Relaxed structures from a DFT study of interstitial B at the Si core of the basal 90° Shockley partial in SiC (P63mc)

They can include metastable forms and reference structures, such as a clean host or a free molecule. Learned potentials proposed many of the starting structures, and made any amorphous part.

The defect in the dipole's cell (BC448Si448, charge -1), relaxed in r2SCAN:
897
Lattice="19.5304 -20.1947 -1.4829 17.7455 20.1947 1.5496 0 0 12.3107" pbc="T T T"
C 7.014 -2.98 -0.083
Si 5.337 -2.253 -0.1
C 19.102 -17.971 -0.02
Si 20.899 -17.346 -0.026
C 20.983 -15.451 -0.004
C 15.684 -15.431 0.002
Si 17.458 -14.805 0.003
Si 22.775 -14.827 -0.001
C 17.499 -12.91 0.019
C 22.816 -12.921 0.023
Si 15.735 -12.281 0.022
Si 21.043 -12.285 0.023
Si 26.389 -12.317 0.044
C 10.43 -10.418 0.028
C 15.739 -10.399 0.037
C 21.056 -10.389 0.039
C 26.402 -10.402 0.047
Si 13.965 -9.781 0.037
Si 19.277 -9.757 0.041
Si 24.623 -9.747 0.045
C 8.651 -7.951 0.006
C 29.987 -7.851 0.041
Si 10.424 -7.359 0.039
C 31.829 -5.329 0.029
Si 6.939 -4.853 -0.032
Si 28.192 -4.591 0.04
C 33.747 -2.815 0.005
C 28.18 -2.613 0.02
Si 31.975 -2.158 0
C 13.946 -7.901 0.052
C 19.258 -7.86 0.057
C 24.622 -7.831 0.057
Si 15.701 -7.259 0.059
Si 21.031 -7.223 0.06
Si 26.408 -7.182 0.058
C 10.416 -5.509 0.061
C 15.649 -5.375 0.081
C 20.98 -5.331 0.077
C 26.395 -5.264 0.065
Si 12.143 -4.82 0.083
Si 17.398 -4.725 0.082
Si 22.754 -4.68 0.082
C 12.085 -2.935 0.129
C 17.278 -2.833 0.101
C 22.639 -2.784 0.108
Si 15.482 -2.218 0.116
Si 20.799 -2.177 0.099
Si 26.219 -2.074 0.109
C 15.244 -0.334 0.141
C 20.536 -0.297 0.097
Si 18.744 0.326 0.104
Si 23.941 0.384 0.128
Si 10.322 -2.409 0.155
C 25.7 -0.232 0.183
Si 13.421 0.277 0.191
C 9.895 -0.576 0.45
C 8.309 -0.56 1.101
Si 7.893 -2.392 1.442
C 2.934 -0.318 1.421
C 29.529 -0.202 1.449
Si 4.76 0.292 1.37
C 4.938 2.183 1.434
Si 6.776 2.766 1.44
Si 18.24 -17.336 1.522
C 23.656 -15.472 1.534
C 18.327 -15.443 1.538
Si 14.826 -14.787 1.544
Si 20.109 -14.812 1.538
Si 7.77 -7.351 1.539
C 7.783 -5.495 1.522
C 4.441 -2.875 1.451
C 31.027 -2.775 1.539
Si 2.717 -2.213 1.457
Si 34.675 -2.189 1.541
Si 29.228 -2.098 1.543
C 34.878 -0.294 1.518
Si 36.681 0.332 1.518
Si 31.36 0.375 1.498
C 31.569 2.265 1.534
Si 33.346 2.873 1.538
Si 28.167 3.001 1.548
C 6.819 4.674 1.494
C 12.212 9.768 1.549
Si 10.436 10.424 1.538
C 15.805 12.307 1.533
C 21.103 12.287 1.535
Si 17.588 12.932 1.53
Si 22.875 12.888 1.536
Si 12.251 12.964 1.527
C 17.651 14.824 1.511
C 22.913 14.765 1.513
Si 14.108 15.481 1.509
Si 19.44 15.453 1.505
C 19.561 17.35 1.476
Si 17.816 17.995 1.481
C 14.856 -12.9 1.559
C 20.153 -12.912 1.558
C 25.489 -12.948 1.576
Si 13.092 -12.274 1.56
Si 18.384 -12.283 1.56
Si 23.714 -12.295 1.567
C 13.091 -10.406 1.572
C 18.392 -10.393 1.576
C 23.729 -10.39 1.58
Si 11.315 -9.809 1.569
Si 16.617 -9.765 1.578
Si 21.947 -9.751 1.581
Si 27.295 -9.756 1.589
C 11.306 -7.946 1.578
C 16.594 -7.874 1.595
C 21.936 -7.846 1.596
C 27.306 -7.835 1.592
Si 13.058 -7.3 1.593
Si 18.359 -7.239 1.599
Si 23.718 -7.204 1.599
Si 29.097 -7.205 1.575
C 13.023 -5.425 1.618
C 18.302 -5.351 1.617
C 23.683 -5.305 1.615
C 29.126 -5.301 1.554
Si 9.546 -4.919 1.602
Si 14.757 -4.753 1.624
Si 20.063 -4.706 1.619
Si 30.941 -4.679 1.565
Si 25.473 -4.646 1.619
C 19.937 -2.813 1.635
Si 18.126 -2.196 1.64
C 17.9 -0.312 1.65
Si 21.358 0.35 1.639
C 10.505 2.082 1.646
C 15.925 2.203 1.64
C 21.21 2.245 1.619
C 26.424 2.44 1.588
Si 12.298 2.767 1.643
Si 17.687 2.841 1.626
Si 22.94 2.92 1.616
C 12.233 4.669 1.6
C 17.605 4.73 1.602
C 22.899 4.795 1.589
C 28.178 4.858 1.561
Si 8.625 5.284 1.56
Si 14.017 5.329 1.598
Si 19.371 5.371 1.596
Si 24.655 5.434 1.596
Si 29.943 5.442 1.559
C 8.636 7.214 1.553
C 13.992 7.236 1.575
C 19.335 7.264 1.577
C 24.639 7.307 1.578
C 29.954 7.315 1.57
Si 12.205 7.858 1.567
Si 17.556 7.882 1.574
Si 22.866 7.899 1.575
Si 28.179 7.916 1.572
C 17.551 9.772 1.556
C 22.857 9.772 1.561
Si 15.778 10.406 1.551
Si 21.09 10.4 1.555
Si 26.399 10.379 1.567
C 9.56 -3.088 1.665
C 14.652 -2.86 1.654
C 25.403 -2.742 1.66
Si 12.869 -2.261 1.677
Si 23.514 -2.123 1.662
C 23.126 -0.255 1.662
Si 16.094 0.309 1.67
Si 26.32 0.619 1.688
C 12.572 -0.379 1.758
Si 10.702 0.184 1.889
Si 7.492 0.206 2.749
C 5.621 -0.36 2.88
Si 6.938 -4.853 3.046
C 7.014 -2.979 2.994
Si 5.336 -2.253 2.977
C 32.229 -0.272 3.033
Si 2.074 0.321 2.968
Si 28.796 0.477 3.046
C 7.683 2.103 2.969
C 2.241 2.213 2.99
Si 4.054 2.826 2.981
Si 5.929 5.331 3.035
C 20.294 14.809 3.048
Si 22.074 15.423 3.043
Si 16.784 15.465 3.047
C 16.903 17.362 3.025
C 19.104 -17.97 3.057
Si 20.9 -17.345 3.051
C 20.984 -15.451 3.073
C 15.69 -15.427 3.08
Si 17.462 -14.803 3.08
Si 22.776 -14.826 3.077
C 17.501 -12.908 3.097
C 22.816 -12.921 3.101
Si 15.737 -12.278 3.099
Si 21.043 -12.284 3.1
Si 26.39 -12.318 3.122
C 10.43 -10.416 3.105
C 15.739 -10.397 3.113
C 21.056 -10.388 3.117
C 26.403 -10.403 3.127
Si 13.966 -9.78 3.114
Si 19.277 -9.757 3.119
Si 24.624 -9.748 3.123
C 8.651 -7.951 3.084
C 13.946 -7.901 3.13
C 19.258 -7.86 3.135
C 24.624 -7.835 3.134
C 29.984 -7.847 3.128
Si 10.424 -7.358 3.116
Si 15.701 -7.258 3.137
Si 21.032 -7.223 3.137
Si 26.412 -7.19 3.136
C 10.416 -5.509 3.139
C 26.42 -5.28 3.143
C 31.828 -5.332 3.111
Si 28.267 -4.682 3.118
C 28.355 -2.826 3.098
C 33.751 -2.818 3.086
Si 31.979 -2.162 3.081
Si 34.028 0.342 3.053
C 34.202 2.235 3.071
C 28.975 2.355 3.089
Si 9.541 2.69 3.138
Si 30.744 2.918 3.081
C 9.525 4.623 3.117
C 14.93 4.709 3.143
C 20.263 4.749 3.14
C 25.533 4.821 3.132
C 30.804 4.801 3.094
Si 11.318 5.293 3.13
Si 16.704 5.355 3.137
Si 22.018 5.397 3.136
Si 27.291 5.455 3.105
C 11.311 7.214 3.108
C 16.669 7.253 3.116
C 21.989 7.281 3.117
C 27.292 7.323 3.108
Si 9.531 7.859 3.093
Si 14.884 7.87 3.111
Si 20.215 7.89 3.114
Si 25.518 7.913 3.114
C 9.541 9.778 3.08
C 14.885 9.769 3.092
C 20.207 9.773 3.097
C 25.512 9.776 3.106
Si 13.108 10.41 3.086
Si 18.438 10.406 3.091
Si 23.739 10.388 3.098
C 13.134 12.319 3.07
C 18.461 12.301 3.072
C 23.742 12.262 3.08
Si 14.925 12.941 3.068
Si 20.237 12.92 3.07
C 14.985 14.837 3.051
C 15.649 -5.374 3.158
C 20.98 -5.331 3.153
Si 12.143 -4.82 3.16
Si 17.398 -4.724 3.16
Si 22.754 -4.679 3.155
C 12.085 -2.935 3.206
C 17.278 -2.832 3.179
C 22.629 -2.787 3.173
Si 10.322 -2.409 3.232
Si 15.482 -2.218 3.194
Si 20.797 -2.173 3.174
Si 26.51 -2.224 3.154
B 27 -0.372 3.208
C 15.245 -0.334 3.22
C 20.535 -0.291 3.188
Si 18.744 0.328 3.188
Si 23.874 0.466 3.216
C 13.237 2.169 3.194
C 18.583 2.221 3.169
C 23.767 2.347 3.162
Si 15.011 2.818 3.176
Si 20.334 2.861 3.163
Si 25.538 2.927 3.17
C 25.577 0.236 3.313
Si 13.421 0.277 3.27
C 9.895 -0.576 3.528
C 8.309 -0.56 4.178
Si 4.759 0.293 4.447
C 4.441 -2.875 4.528
Si 7.893 -2.392 4.519
Si 2.717 -2.213 4.534
C 2.933 -0.318 4.498
C 29.67 -0.218 4.541
C 4.937 2.183 4.511
Si 6.776 2.766 4.517
C 18.01 19.891 4.536
Si 18.246 -17.333 4.6
C 23.656 -15.472 4.612
C 18.33 -15.441 4.616
Si 14.836 -14.776 4.622
Si 20.111 -14.811 4.616
C 14.861 -12.892 4.637
C 20.154 -12.911 4.636
Si 13.094 -12.273 4.638
Si 18.385 -12.282 4.638
Si 23.714 -12.294 4.645
Si 11.315 -9.809 4.647
Si 7.77 -7.35 4.616
C 7.783 -5.494 4.599
C 31.045 -2.785 4.642
Si 34.68 -2.189 4.62
Si 29.259 -2.092 4.617
C 34.888 -0.295 4.592
Si 36.686 0.332 4.594
Si 31.425 0.371 4.588
C 31.589 2.268 4.612
Si 33.358 2.877 4.614
Si 28.176 3.033 4.647
C 6.819 4.674 4.572
C 28.185 4.882 4.637
Si 8.625 5.284 4.637
Si 29.95 5.453 4.636
C 8.636 7.214 4.631
C 29.958 7.323 4.647
Si 12.205 7.858 4.645
Si 28.179 7.917 4.647
C 12.211 9.768 4.628
C 17.551 9.773 4.634
C 22.856 9.772 4.639
Si 10.435 10.425 4.62
Si 15.778 10.406 4.628
Si 21.089 10.401 4.633
Si 26.399 10.38 4.644
C 15.804 12.307 4.61
C 21.102 12.287 4.613
Si 17.587 12.932 4.607
Si 22.874 12.889 4.613
Si 12.249 12.963 4.608
C 17.651 14.824 4.588
C 22.912 14.765 4.591
Si 14.109 15.48 4.589
Si 19.44 15.453 4.582
C 19.561 17.35 4.553
Si 17.816 17.995 4.558
C 25.489 -12.948 4.654
C 13.091 -10.405 4.651
C 18.392 -10.392 4.654
C 23.729 -10.389 4.659
Si 16.617 -9.764 4.656
Si 27.296 -9.755 4.67
Si 21.948 -9.75 4.659
C 11.306 -7.946 4.656
C 16.594 -7.874 4.673
C 21.938 -7.845 4.673
C 27.307 -7.833 4.675
Si 13.058 -7.299 4.671
Si 18.359 -7.239 4.676
Si 23.72 -7.201 4.674
Si 29.099 -7.204 4.68
C 13.023 -5.425 4.695
C 18.302 -5.351 4.694
C 23.686 -5.301 4.686
C 29.13 -5.299 4.682
Si 9.546 -4.919 4.679
Si 14.757 -4.753 4.702
Si 20.064 -4.706 4.695
Si 30.948 -4.682 4.656
Si 25.476 -4.635 4.68
C 9.56 -3.088 4.743
C 14.652 -2.86 4.731
C 19.938 -2.814 4.711
C 25.414 -2.725 4.673
Si 18.127 -2.197 4.719
Si 23.522 -2.12 4.685
C 17.902 -0.313 4.733
Si 21.367 0.348 4.738
C 10.505 2.083 4.724
C 15.925 2.203 4.719
C 21.213 2.244 4.71
C 26.449 2.451 4.727
Si 12.298 2.767 4.721
Si 17.687 2.84 4.707
Si 22.945 2.917 4.707
C 12.233 4.669 4.678
C 17.605 4.73 4.681
C 22.9 4.793 4.687
Si 14.017 5.329 4.676
Si 19.371 5.371 4.677
Si 24.656 5.434 4.667
C 13.991 7.236 4.653
C 19.335 7.264 4.656
C 24.639 7.307 4.654
Si 17.556 7.882 4.652
Si 22.866 7.9 4.655
Si 12.868 -2.261 4.754
C 12.572 -0.379 4.836
C 23.135 -0.26 4.752
Si 16.094 0.309 4.75
Si 26.616 0.606 4.918
Si 10.702 0.184 4.967
Si 7.491 0.206 5.827
C 5.62 -0.36 5.957
Si 2.074 0.321 6.046
Si 28.834 0.543 6.045
C 7.683 2.103 6.046
C 19.107 -17.97 6.137
Si 20.901 -17.345 6.13
Si 6.938 -4.852 6.123
C 7.014 -2.979 6.072
Si 5.336 -2.253 6.055
C 32.278 -0.272 6.118
Si 34.054 0.344 6.136
C 2.241 2.213 6.068
C 34.212 2.237 6.15
Si 4.054 2.826 6.059
Si 5.929 5.331 6.113
C 18.46 12.301 6.15
Si 14.925 12.941 6.147
Si 20.237 12.921 6.147
C 14.986 14.835 6.13
C 20.294 14.809 6.126
Si 22.074 15.423 6.121
Si 16.785 15.464 6.125
C 16.906 17.361 6.103
C 20.985 -15.45 6.151
C 15.694 -15.424 6.157
Si 17.464 -14.801 6.158
Si 22.776 -14.826 6.155
C 17.502 -12.907 6.175
C 22.816 -12.921 6.179
Si 15.738 -12.276 6.178
Si 21.044 -12.284 6.178
Si 26.389 -12.317 6.2
C 10.43 -10.415 6.183
C 15.74 -10.396 6.192
C 21.056 -10.388 6.194
C 26.402 -10.401 6.205
Si 13.966 -9.78 6.193
Si 19.277 -9.757 6.196
Si 24.624 -9.745 6.201
C 8.651 -7.95 6.161
C 13.945 -7.901 6.208
C 19.258 -7.859 6.212
C 29.988 -7.85 6.217
C 24.624 -7.829 6.212
Si 10.424 -7.358 6.194
Si 15.701 -7.259 6.215
Si 21.032 -7.223 6.214
Si 26.41 -7.177 6.212
C 10.416 -5.508 6.217
C 15.649 -5.375 6.236
C 20.981 -5.331 6.229
C 26.398 -5.257 6.22
C 31.833 -5.333 6.197
Si 12.143 -4.82 6.238
Si 17.398 -4.726 6.237
Si 22.756 -4.678 6.227
Si 28.199 -4.586 6.194
C 22.645 -2.784 6.236
C 33.761 -2.821 6.169
C 28.198 -2.612 6.171
Si 20.804 -2.178 6.248
Si 31.996 -2.158 6.164
Si 26.239 -2.06 6.232
C 23.851 2.279 6.233
C 29.033 2.412 6.163
Si 9.541 2.69 6.215
Si 20.336 2.86 6.244
Si 30.777 2.945 6.157
Si 25.563 2.988 6.243
C 9.525 4.623 6.194
C 14.929 4.709 6.22
C 20.263 4.748 6.221
C 25.535 4.849 6.213
C 30.82 4.823 6.17
Si 11.318 5.293 6.208
Si 16.703 5.355 6.215
Si 22.019 5.399 6.219
Si 27.297 5.469 6.18
C 11.311 7.214 6.186
C 16.668 7.253 6.194
C 21.988 7.282 6.199
C 27.293 7.331 6.186
Si 9.531 7.86 6.171
Si 14.884 7.871 6.189
Si 20.215 7.891 6.193
Si 25.518 7.914 6.191
C 9.541 9.778 6.161
C 14.885 9.769 6.17
C 20.206 9.774 6.175
C 25.512 9.776 6.184
Si 13.108 10.41 6.165
Si 18.438 10.406 6.169
Si 23.739 10.389 6.176
C 13.134 12.319 6.151
C 23.742 12.263 6.157
C 12.085 -2.935 6.284
C 17.278 -2.834 6.256
Si 10.322 -2.409 6.31
Si 15.482 -2.219 6.271
C 15.243 -0.334 6.298
C 20.543 -0.298 6.275
Si 13.42 0.277 6.347
Si 18.749 0.326 6.271
Si 24.008 0.38 6.275
C 13.237 2.169 6.272
C 18.586 2.22 6.25
Si 15.01 2.818 6.254
C 25.79 -0.222 6.352
C 9.895 -0.576 6.605
C 8.309 -0.56 7.256
Si 4.759 0.293 7.525
C 4.441 -2.875 7.606
Si 7.892 -2.392 7.597
Si 2.718 -2.213 7.612
C 2.933 -0.317 7.577
C 29.687 -0.202 7.568
Si 31.444 0.378 7.642
C 4.937 2.183 7.589
Si 6.776 2.766 7.595
C 6.818 4.674 7.65
C 19.561 17.35 7.631
Si 17.817 17.995 7.637
C 18.011 19.892 7.615
Si 18.246 -17.334 7.679
C 23.656 -15.472 7.69
C 18.33 -15.441 7.694
Si 14.832 -14.78 7.698
Si 20.11 -14.811 7.694
C 14.858 -12.895 7.713
C 20.153 -12.912 7.714
C 25.488 -12.947 7.732
Si 13.091 -12.275 7.716
Si 18.385 -12.282 7.716
Si 23.714 -12.293 7.723
C 13.09 -10.407 7.728
C 18.392 -10.392 7.732
C 23.729 -10.388 7.736
Si 11.315 -9.808 7.725
Si 16.617 -9.764 7.735
Si 21.947 -9.75 7.736
Si 27.295 -9.749 7.746
C 11.306 -7.946 7.734
Si 7.77 -7.35 7.694
Si 13.058 -7.3 7.749
Si 29.09 -7.177 7.746
C 7.783 -5.494 7.677
C 29.108 -5.245 7.738
Si 30.939 -4.667 7.728
C 31.022 -2.77 7.707
Si 34.684 -2.188 7.701
Si 29.232 -2.049 7.683
C 34.895 -0.294 7.68
Si 36.69 0.332 7.677
C 31.6 2.273 7.689
Si 33.366 2.88 7.692
Si 28.168 3.023 7.699
C 28.176 4.875 7.713
Si 8.625 5.284 7.715
Si 24.656 5.439 7.747
Si 29.948 5.45 7.71
C 8.636 7.214 7.709
C 13.991 7.236 7.731
C 19.334 7.264 7.734
C 24.638 7.31 7.734
C 29.955 7.321 7.724
Si 12.205 7.859 7.723
Si 17.555 7.882 7.73
Si 22.865 7.903 7.732
Si 28.179 7.92 7.726
C 12.212 9.768 7.707
C 17.551 9.773 7.711
C 22.857 9.774 7.717
Si 10.436 10.425 7.703
Si 15.778 10.406 7.706
Si 21.089 10.401 7.71
Si 26.399 10.381 7.722
C 15.805 12.307 7.689
C 21.102 12.287 7.69
Si 17.588 12.932 7.686
Si 22.874 12.889 7.691
Si 12.252 12.963 7.69
C 17.651 14.824 7.667
C 22.912 14.766 7.668
Si 14.114 15.478 7.67
Si 19.44 15.453 7.66
C 16.594 -7.874 7.751
C 21.935 -7.847 7.751
C 27.304 -7.822 7.75
Si 18.358 -7.24 7.754
Si 23.716 -7.202 7.752
C 13.023 -5.425 7.773
C 18.302 -5.353 7.771
C 23.676 -5.304 7.765
Si 9.546 -4.918 7.757
Si 14.757 -4.753 7.78
Si 20.063 -4.709 7.771
Si 25.459 -4.636 7.765
C 9.56 -3.088 7.82
C 14.652 -2.861 7.809
C 19.939 -2.818 7.786
C 25.365 -2.737 7.783
Si 12.869 -2.262 7.832
Si 18.128 -2.199 7.794
Si 23.498 -2.143 7.785
C 17.898 -0.315 7.808
C 23.203 -0.267 7.824
Si 16.093 0.309 7.827
Si 21.403 0.345 7.806
C 10.505 2.082 7.802
C 15.925 2.202 7.797
C 21.235 2.238 7.781
C 26.429 2.394 7.774
Si 12.297 2.767 7.798
Si 17.687 2.84 7.784
Si 22.977 2.884 7.774
C 12.232 4.669 7.756
C 17.604 4.73 7.758
C 22.91 4.771 7.755
Si 14.016 5.33 7.753
Si 19.369 5.371 7.753
C 12.571 -0.379 7.913
Si 26.649 0.536 7.923
Si 10.701 0.184 8.044
Si 7.491 0.206 8.904
C 5.621 -0.36 9.035
Si 28.838 0.538 9.026
C 7.014 -2.979 9.149
Si 5.336 -2.253 9.133
Si 2.074 0.321 9.127
C 7.683 2.103 9.124
C 2.241 2.213 9.147
Si 4.054 2.826 9.137
C 19.103 -17.97 9.216
Si 20.9 -17.345 9.209
C 20.984 -15.451 9.23
C 15.688 -15.427 9.234
Si 17.461 -14.803 9.236
Si 22.775 -14.826 9.233
C 8.651 -7.951 9.239
Si 6.939 -4.853 9.201
C 33.75 -2.817 9.243
C 28.183 -2.604 9.247
Si 31.98 -2.154 9.236
C 32.256 -0.268 9.196
Si 34.044 0.345 9.216
C 34.211 2.238 9.23
C 29.005 2.393 9.226
Si 30.765 2.937 9.228
C 30.812 4.814 9.246
Si 5.929 5.331 9.191
Si 9.53 7.86 9.249
C 9.539 9.779 9.239
C 14.885 9.769 9.248
Si 13.109 10.41 9.243
Si 18.439 10.406 9.247
C 13.136 12.319 9.23
C 18.461 12.301 9.227
C 23.742 12.263 9.235
Si 14.927 12.941 9.226
Si 20.237 12.921 9.225
C 14.989 14.835 9.211
C 20.294 14.809 9.204
Si 22.074 15.423 9.199
Si 16.787 15.464 9.204
C 16.909 17.361 9.183
C 17.501 -12.908 9.252
C 22.816 -12.921 9.256
Si 15.736 -12.279 9.255
Si 21.043 -12.284 9.256
Si 26.389 -12.316 9.277
C 10.43 -10.417 9.261
C 15.739 -10.398 9.27
C 21.056 -10.389 9.272
C 26.402 -10.399 9.282
Si 13.965 -9.781 9.271
Si 19.276 -9.758 9.274
Si 24.623 -9.745 9.279
C 13.945 -7.901 9.286
C 19.256 -7.861 9.29
C 24.622 -7.829 9.29
C 29.981 -7.834 9.284
Si 10.424 -7.358 9.272
Si 15.701 -7.259 9.293
Si 21.03 -7.226 9.292
Si 26.407 -7.175 9.291
C 10.416 -5.509 9.295
C 15.65 -5.375 9.314
C 20.976 -5.335 9.308
C 26.394 -5.255 9.299
C 31.826 -5.326 9.269
Si 12.143 -4.82 9.316
Si 17.399 -4.726 9.315
Si 22.747 -4.685 9.308
Si 28.192 -4.575 9.271
C 17.279 -2.835 9.334
C 22.624 -2.793 9.324
Si 15.482 -2.219 9.349
Si 20.795 -2.181 9.327
Si 26.229 -2.066 9.331
C 20.548 -0.299 9.335
Si 18.75 0.325 9.339
C 13.236 2.169 9.349
C 18.59 2.219 9.323
C 23.854 2.27 9.319
Si 9.541 2.69 9.293
Si 15.009 2.818 9.331
Si 20.343 2.858 9.314
Si 25.564 2.967 9.306
C 9.525 4.623 9.272
C 14.928 4.709 9.298
C 20.264 4.745 9.294
C 25.538 4.835 9.285
Si 11.317 5.293 9.286
Si 16.702 5.355 9.292
Si 22.021 5.389 9.288
Si 27.296 5.465 9.257
C 11.31 7.215 9.264
C 16.668 7.253 9.271
C 21.99 7.276 9.272
C 27.292 7.328 9.264
Si 14.883 7.871 9.267
Si 20.216 7.889 9.269
Si 25.518 7.916 9.268
C 20.207 9.773 9.252
C 25.512 9.778 9.262
Si 23.74 10.39 9.253
C 12.085 -2.935 9.362
Si 10.322 -2.409 9.388
C 15.242 -0.335 9.375
Si 13.42 0.277 9.425
Si 24.033 0.376 9.372
C 25.835 -0.211 9.45
C 9.895 -0.576 9.683
C 8.309 -0.56 10.334
C 29.61 -0.195 10.626
Si 4.76 0.293 10.603
C 4.442 -2.875 10.684
Si 7.893 -2.392 10.675
Si 2.718 -2.213 10.69
C 2.934 -0.318 10.655
Si 31.4 0.38 10.712
C 4.937 2.183 10.667
Si 6.776 2.766 10.673
C 6.818 4.674 10.728
C 17.653 14.824 10.745
C 22.912 14.765 10.746
Si 14.109 15.481 10.745
Si 19.441 15.453 10.738
C 19.562 17.35 10.71
Si 17.819 17.995 10.715
C 18.011 19.892 10.697
Si 18.239 -17.336 10.757
C 23.656 -15.472 10.767
C 18.326 -15.443 10.772
Si 14.827 -14.784 10.776
Si 20.108 -14.812 10.772
C 14.856 -12.898 10.791
C 20.152 -12.913 10.791
C 25.488 -12.948 10.809
Si 13.09 -12.277 10.794
Si 18.383 -12.283 10.794
Si 23.714 -12.294 10.8
C 13.09 -10.408 10.806
C 18.392 -10.393 10.81
C 23.728 -10.389 10.813
Si 11.315 -9.81 10.803
Si 16.616 -9.766 10.812
Si 21.946 -9.751 10.814
Si 27.295 -9.75 10.823
C 11.306 -7.947 10.811
C 16.593 -7.875 10.829
C 21.934 -7.847 10.829
C 27.303 -7.824 10.827
Si 7.77 -7.351 10.772
Si 13.058 -7.3 10.826
Si 18.358 -7.24 10.832
Si 23.714 -7.204 10.832
Si 29.089 -7.178 10.82
C 7.783 -5.494 10.755
C 23.674 -5.306 10.845
C 29.105 -5.245 10.81
Si 9.546 -4.919 10.835
Si 30.934 -4.666 10.803
Si 25.456 -4.641 10.846
C 31.009 -2.766 10.781
Si 34.678 -2.188 10.776
Si 29.213 -2.055 10.761
C 34.881 -0.293 10.761
Si 36.683 0.332 10.756
C 31.584 2.27 10.763
Si 33.356 2.877 10.768
Si 28.16 3.011 10.778
C 12.232 4.669 10.833
C 17.604 4.73 10.834
C 22.908 4.774 10.828
C 28.173 4.864 10.789
Si 8.625 5.284 10.793
Si 14.016 5.33 10.831
Si 19.369 5.371 10.828
Si 24.654 5.44 10.818
Si 29.944 5.444 10.788
C 8.635 7.214 10.787
C 13.99 7.237 10.809
C 19.334 7.264 10.81
C 24.638 7.31 10.808
C 29.953 7.316 10.802
Si 12.203 7.86 10.801
Si 17.556 7.882 10.807
Si 22.865 7.902 10.807
Si 28.179 7.918 10.804
C 12.209 9.771 10.783
C 17.551 9.772 10.789
C 22.857 9.774 10.793
Si 10.433 10.432 10.776
Si 15.779 10.406 10.784
Si 21.089 10.401 10.788
Si 26.399 10.38 10.8
C 15.807 12.307 10.767
C 21.103 12.287 10.768
Si 17.589 12.932 10.764
Si 22.875 12.889 10.769
Si 12.25 12.968 10.765
C 13.023 -5.426 10.851
C 18.302 -5.353 10.85
Si 14.757 -4.753 10.857
Si 20.063 -4.708 10.851
C 9.56 -3.088 10.898
C 14.652 -2.86 10.886
C 19.939 -2.817 10.868
C 25.355 -2.743 10.869
Si 12.869 -2.262 10.91
Si 18.127 -2.198 10.873
Si 23.486 -2.146 10.87
C 17.899 -0.315 10.88
C 23.167 -0.271 10.884
Si 16.093 0.309 10.902
Si 21.382 0.345 10.871
C 10.505 2.082 10.879
C 15.925 2.202 10.872
C 21.229 2.239 10.855
C 26.416 2.393 10.851
Si 12.298 2.767 10.876
Si 17.687 2.84 10.858
Si 22.969 2.888 10.85
C 12.571 -0.379 10.991
Si 10.702 0.184 11.122
Si 26.586 0.541 11.056
Si 7.492 0.206 11.982
C 5.621 -0.36 12.113
Si 28.78 0.529 12.132
Si 2.074 0.321 12.203
C 7.683 2.103 12.202
C 2.241 2.213 12.224
Si 4.054 2.826 12.215
C 32.21 -0.267 12.275
Si 34.019 0.345 12.294
C 34.198 2.236 12.307
C 28.998 2.38 12.302
Si 30.756 2.93 12.306
C 9.525 4.623 12.35
C 30.807 4.808 12.324
Si 5.929 5.331 12.268
Si 27.298 5.459 12.339
C 11.31 7.215 12.341
C 16.669 7.253 12.349
C 21.989 7.282 12.346
C 27.294 7.324 12.342
Si 9.53 7.86 12.325
Si 14.884 7.871 12.345
Si 20.215 7.891 12.345
Si 25.518 7.911 12.347
C 9.539 9.779 12.313
C 14.885 9.769 12.326
C 20.207 9.774 12.329
C 25.512 9.774 12.339
Si 13.109 10.411 12.319
Si 18.439 10.406 12.325
Si 23.74 10.388 12.331
C 13.136 12.32 12.303
C 18.461 12.301 12.306
C 23.742 12.262 12.313
Si 14.926 12.942 12.302
Si 20.237 12.92 12.303
C 14.987 14.837 12.285
C 20.295 14.809 12.282
Si 22.075 15.423 12.277
Si 16.786 15.465 12.28
C 16.905 17.362 12.258
C 13.237 2.169 12.426
C 18.583 2.22 12.398
C 23.837 2.284 12.4
Si 9.541 2.69 12.371
Si 15.01 2.818 12.408
Si 20.333 2.861 12.389
Si 25.548 2.999 12.371
C 14.929 4.709 12.375
C 20.262 4.748 12.369
C 25.531 4.851 12.358
Si 11.317 5.293 12.363
Si 16.703 5.355 12.369
Si 22.017 5.4 12.361
C 18.01 19.891 13.773
